Computed values

With r2SCAN on HSE06 geometries, we obtain for a defect pair of a Mg-for-Si substitution and a Ge-for-Si substitution (Mg(Si)–Ge(Si)) in beta-Si3N4 (charge -1, spin 1/2, about Cs symmetry, nucleus: Si with 4 N at 1.65 to 1.77 Å, 3.48 Å from the atom with the most spin, mean of 2 alike) a Voronoi spin population of the atom of 0.000 electrons.

With DD-PBE0 on HSE06 geometries, we obtain for a Ni-for-La substitution (Ni(La)) in A-La2O3 (charge -1, spin 1, about C3v symmetry, nucleus: Ni with 4 O at 2.00 to 2.03 Å, part of the defect and with the most spin) a Voronoi spin population of the atom of 1.771 electrons.

Calculations on Sr on Zr's site next to Ta on Zr's site in monoclinic ZrO2 (P21/c) (charge 0, spin 1/2, about C1 symmetry, nucleus: Ta with 7 O at 1.86 to 2.26 Å, part of the defect, 3.92 Å from the atom with the most spin) with PBEsol on HSE06 geometries (remark: this charge is never the stable one) yield a Voronoi spin population of the atom of 0.000 electrons.

Calculations on an Au-for-Ga substitution (Au(Ga)) in GaAs (charge 0, spin 1, about C3v symmetry, nucleus: As with 4 Ga at 2.45 to 2.47 Å, 6.19 Å from the atom with the most spin, mean of 6 alike) with r2SCAN on HSE06 geometries (remark: the ground state is unsure; sensitive to the k-mesh) yield a Voronoi spin population of the atom of 0.042 electrons.

With HSE06, we obtain for a defect pair of a W-for-Hf substitution and a Si-for-Hf substitution (W(Hf)–Si(Hf)) in monoclinic HfO2 (No. 14) (charge -2, spin 1, about C1 symmetry, nucleus: W with 6 O at 2.02 to 2.24 Å, part of the defect and with the most spin) (remark: may be spin-contaminated) a Voronoi spin population of the atom of 2.267 electrons, a PAW-sphere s spin population of the atom of 0.107 electrons, a local p-channel spin population (PAW-sphere projection) of 0.005 electrons, a d-projected spin magnetization within the atom's PAW sphere of 2.114 electrons and a f-orbital spin population in the atom's PAW sphere of 0.002 electrons.

With PBEsol on HSE06 geometries, we obtain for a defect pair of a Sn-for-Si substitution and an As-for-Si substitution (Sn(Si)–As(Si)) in α-quartz SiO2 (No. 154) (charge 0, spin 1/2, about C1 symmetry, nucleus: Si with 4 O at 1.61 to 1.62 Å, 3.15 Å from the atom with the most spin) (remark: this charge is never the stable one) a Voronoi spin population of the atom of 0.011 electrons.

Calculations on interstitial Ag in α-Al2O3 (R-3c) (charge 0, spin 1/2, about C3 symmetry, nucleus: Ag with 2 Al at 2.17 to 2.41 Å and 6 O at 2.22 to 2.27 Å, part of the defect, 2.17 Å from the atom with the most spin) with r2SCAN on HSE06 geometries (remark: this charge is never the stable one) yield a Voronoi spin population of the atom of 0.178 electrons.

With DD-PBE0 on HSE06 geometries, we obtain for a defect pair of an In-for-Sn substitution and a Ga-for-Sn substitution (In(Sn)–Ga(Sn)) in rutile SnO2 (charge -1, spin 1/2, about Cs symmetry, nucleus: Sn with 6 O at 2.04 to 2.07 Å, 4.78 Å from the atom with the most spin) a Voronoi spin population of the atom of 0.000 electrons.